Computed values

Compound  System  Functional  TS bond length of the Co–C bond that is cleaved [Å]  Lower limit of the transition-state imaginary frequency [cm^-1]
clean Au(111)  reaction CoCp(CO)2 → Co(C5H5)(CO)* + CO* (dissociative adsorption), surface supercell of 1.16 nm²  r2SCAN+rVV10  2.66  130